Crystal, Symmetry, Case, Method, Remark, Result
Cu₃Ir₄Si₂, No. 164, -, r2SCAN, -, heat of formation -0.28 eV atom⁻¹
AsSeCl, No. 12, -, r2SCAN+D3(BJ), -, frequency of the lowest Γ-point optical mode (negative values denote imaginary frequencies) 51.51 1/cm
Ba₃SrTa₂O₉, No. 164, "under biaxial strain of +2.4% in the (101̄0) plane, other dimensions fixed", PET-OMat-S (machine-learned potential), without LO-TO splitting, top zone-centre optical mode 780 1/cm
ordered HgS₀.₂Se₀.₂Te₀.₆, No. 160, -2% [0001] uniaxial strain, SOGGA, without LO-TO splitting, top zone-centre optical mode 247 1/cm
Ba₂TiSnSe₆, No. 225, -, LDA, without LO-TO splitting, top zone-centre optical mode 241 1/cm
Li₂HfBr₆, No. 162, -, rVV10, -, bulk modulus K 18 GPa
SnPtS₄, No. 164, external pressure of 0.5 GPa, PBE0, -, calculated bandgap energy 2.21 eV
SrAuSi₂P₃, No. 11, -, r2SCAN, -, volume per atom 22.4 Å³ per atom
NbRuMo₂, No. 216, -, LAK, -, volume per atom 16.4 Å³ per atom
Fe₆Co₃Ni, No. 38, -, PET-OMat-S (machine-learned potential), -, bulk modulus K 169 GPa
Cu₃In₂FeS₆, No. 5, -, r2SCAN, not the ground state, magnetic moment per atom 0.41 Bohr magnetons per atom
Cu2NiSiSe2Te2, C2, -, r2SCAN, -, heat of formation -0.18 eV atom⁻¹